First-principles data

[GGA-PBEsol] ordered Sn₁.₂₅Si₀.₇₅Pb in P3m1, on the lattice of Sn5Ge4Si3 (remark: without LO-TO splitting): highest zone-center phonon frequency = 390 cm-1
[r²SCAN] Ga3AlP2Sb2 in Cmm2, +4.5% uniaxial strain along [001] (remark: without LO-TO splitting): highest zone-center phonon frequency = 379 cm-1